Computed values

Pt2GaSi (space group P4/mmm, #123)
functional: GGA-PBEsol
remark: without LO-TO splitting
maximum zone-center phonon frequency (no LO-TO splitting): 291 cm⁻¹

TiCuCoAl (space group F-43m, #216)
functional: GGA-PBEsol
remark: without LO-TO splitting
maximum zone-center phonon frequency (no LO-TO splitting): 322 cm⁻¹